Within HSE06-D3(BJ)//r²SCAN+rVV10, the reaction Si3H8(g) → SiH(SiH3)2* + H* (dissociative adsorption) at neighbouring atoms of two dimers in one row (bare Si and bare Si) on clean (001) surface of silicon with 2×1 periodicity (A = 2.36 nm² per surface cell) (remark: r2SCAN+rVV10 missed its lab check on barriers; a barrierless path may exist; a state with two lone dangling bonds may have a lower, spin-polarized form) is found to have an activation barrier (from the adsorbed state) of 0.52 eV, a transition-state energy (relative to the separated reactants) of -0.49 eV, a reverse barrier of 2.22 eV and an overall barrier (largest rise from any state to a later one) of 0.52 eV. Within rev-vdW-DF2//r²SCAN+rVV10, the reaction SiHCl3 → SiHCl2* + Cl* (opening one of the surface's Si-O bonds) on amorphous SiO2 after drying, with exposed, strained Si and a free OH coverage of 1.4 per nm² (A = 1.45 nm² per cell) (remark: r2SCAN+rVV10 missed its lab check on barriers; one patch of a glass that a learned potential made; the slab has a lower form) is found to have an activation barrier (from the adsorbed state) of 0.33 eV and a transition-state energy (relative to the separated reactants) of -0.18 eV.